First-principles data

formula; system; method; remark; surface stress σs parallel to the 5.09 Å side of the cell (+ tensile, − compressive) [N/m]; surface stress τ transverse to the 5.09 Å unit-cell edge (τ > 0 tensile) [N/m]; magnitude of the surface shear stress along the 5.09 Å cell edge [N/m]
a free-standing (010) film of 6 cation layers cut from monoclinic (P21/c) HfO2; with 4 H2O taken up on each face per 26 Å² cell; r2SCAN+rVV10; not checked against measurements; -0.65; -1.37; 0.46